First-principles data

Ba3As2 (P-3m1); GGA-PBEsol; elastic constant C44: 19.13 GPa; Poisson's ratio (Hill average): 0.305; longitudinal speed of sound in a polycrystal: 3.232 km/s; transverse speed of sound in a polycrystal: 1.711 km/s; elastic Debye temperature: 171.9 K